First-principles data

1. freestanding (101)-oriented tetragonal Hf0.5Zr0.5O2 (P42/nmc) thin film with a thickness of 6 cation layers, indexed on a 3.6 × 3.6 × 5.2 Å cell, Hf and Zr in alternate planes, bare, doped with 1 Zn for Hf and 1 O vacancy per 45 Å² cell, dopants in the second cation layer: r2SCAN+rVV10 (remark: not checked against measurements; the doped film is only metastable) solution energy, taking up wurtzite ZnO and giving off monoclinic HfO2 0.502 eV per Zn, ΔE_vac(doped) − ΔE_vac(undoped) with ΔE_vac taken as dopant-side face minus far face -0.91 eV
2. freestanding (101)-oriented tetragonal ZrO2 (P42/nmc) thin film with a thickness of 6 cation layers, indexed on a 3.6 × 3.6 × 5.2 Å cell, bare, doped with 1 Zn for Zr and 1 O vacancy per 45 Å² cell, dopants in the second cation layer: LDA on r2SCAN+rVV10 geometries (remark: not checked against measurements) solution energy, taking up wurtzite ZnO and giving off monoclinic ZrO2 0.812 eV per Zn, ΔE_vac(doped) − ΔE_vac(undoped) with ΔE_vac taken as dopant-side face minus far face -0.80 eV